DFT results

rev-vdW-DF2//r²SCAN+rVV10 gives a neutral Si atom on Ga's site in clean GaAs(110) with its in-plane lattice constants changed by +3.0% (1.44 nm² surface cell) (remark: r2SCAN+rVV10 missed its lab check; includes a rearrangement of the surface) an E(layer 3) − E(layer 6) of -0.20 eV.